Computed values

compound  space group  case  method  remark  isotropic ²⁷Al hyperfine coupling a [MHz]  axial ²⁷Al hyperfine coupling b (A∥ = a + 2b) [MHz]
α-Al2O3  R-3c, rhombohedral  Mg_Al-C_Al, charge -1, spin 1/2, about C1 symmetry, nucleus: Al with 6 O at 1.83 to 2.08 Å, 3.14 Å from the atom with the most spin  PBEsol on HSE06 geometries  the isotropic part lacks core polarization  20.1  1.59
wurtzite AlN  P63mc  Co on Al's site, charge -2, spin 1, about C1 symmetry, nucleus: Al with 4 N at 1.81 to 1.94 Å, 3.01 Å from the atom with the most spin  DD-PBE0 on HSE06 geometries  the isotropic part lacks core polarization  2.29  0.81